Computed values

Q: What does Stillinger-Weber (force field) give for monoclinic Cd6S2Se3Te [Pm] (+1.6% uniaxial deformation along [001])?
A: The energy relative to the unstrained structure is 1.974 meV atom⁻¹ and the uniaxial stress (tension positive) is 1.404 GPa.

Q: What does MACE-MPA-0 (machine-learned potential) give for monoclinic Ru4Rh3Co [Pm] (+0.8% (001) biaxial strain)?
A: The energy relative to the unstrained structure is 3.358 meV atom⁻¹ and the average in-plane stress (σxx + σyy)/2 (tensile > 0) is 4.830 GPa.

Task: estimate the GAM result for orthorhombic Cu2HgGeSe2Te2 [Amm2] (+3.6% uniaxial deformation along [100]).
Answer: energy relative to the unstrained structure 4.897 meV atom⁻¹ and uniaxial stress (tension positive) 1.519 GPa

Task: estimate the DFT-LDA result for hexagonal Hg3S2Se [P63mc] (+3% biaxial (0001) strain at constant perpendicular cell length).
Answer: energy relative to the unstrained structure 19.94 meV atom⁻¹ and average in-plane stress (σxx + σyy)/2 (tensile > 0) 3.866 GPa